r²SCAN+rVV10 gives TaTe2Cl2 (space group #12) an effective mass of electrons of 0.49 m_e.
r²SCAN predicts that Sr3Mn2N4 (space group #52) has a hydrostatic pressure coefficient of the energy gap of -5.4 meV/GPa, a calculated dE_g/d ln V of 0.48 eV, a calculated rate of change of the minimum vertical gap with the natural logarithm of volume of -0.25 eV, a logarithmic volume derivative of the magnetic moment of 0.75 and a bulk modulus B of 88.0 GPa.
r²SCAN gives BaPt4Ge (space group #12) a CIE L* of 79, a redness (a*) of -1, a yellowness (b*) of 3 and a CIE 1976 a,b chroma of 3.
r²SCAN predicts that BaSrPt4 (space group #216) has a Ba 5p electron count per atom (filled states) of 5.9, a centroid of the occupied Ba 5p PDOS (E_F = 0) of -13.57 eV, a Pt 5d electron count per atom (filled states) of 9.2 and a centroid of the occupied Pt 5d PDOS (E_F = 0) of -3.16 eV.